* O_i near SiO2 on polar-face 4H-SiC (model 3), 5.6 Å into the 4H-SiC from interface 1, the Si face, (0001), of 4H-SiC against SiO2, bonded to 1 C + 2 Si at charge +2, bonded to 4 Si at charge -2: DFT-HSE06 (remark: one site in one model; one charge is only metastable; a charge may be bound only by the small cell; this method missed its lab check) vertical level above valence band of 4H-SiC (charge -1 to 0) 3.15 eV, relaxation energy after the vertical transition (charge -1 to 0) 0.44 eV, mass-weighted displacement ΔQ between the charge states (0/-1) 1.0 amu^½ Å